an adatom of Li on free-standing monolayer 2H-MoS2 by rev-vdW-DF2 → ground-state charge for electron chemical potential at midgap 1 e
C at the Σ7 (321)[-111] symmetric tilt grain boundary in fcc Rh, 1.23 solute atoms per nm² by r2SCAN (remark: this method missed its lab check) → E_seg at the most stable site (reference: most stable site in bulk Rh, negative = bound) -0.45 eV
V_O with 2 N substituting for 2 adjacent O, near the amorphous Al2O3/amorphous InGaZn4O7 interface, d_int = 0.1 Å (in a-Al2O3, from interface #1) by HISS (remark: one site in one model; shallow levels aren't counted; the defect moves or rebonds away from this site; includes a wider rearrangement of the stack) → thermodynamically stable charge state with E_F at the valence band maximum of amorphous InGaZn4O7 4 e, equilibrium charge state at E_F = E_C in a-InGaZn4O7 0.00 e
bare Mo(110) surface, reaction OMe* → H2C=O* + H* (ligand's decomposition on a metal; following MeOH → OMe* + H), surface cell area 1.12 nm² by transition-state theory on rev-vdW-DF2//r2SCAN+rVV10 → log10 k (k in s⁻¹) at 100 °C 3.1, log10 k (k in s⁻¹) at 200 °C 5.1, log10 k (k in s⁻¹) at 300 °C 6.5, log10 k (k in s⁻¹) at 400 °C 7.4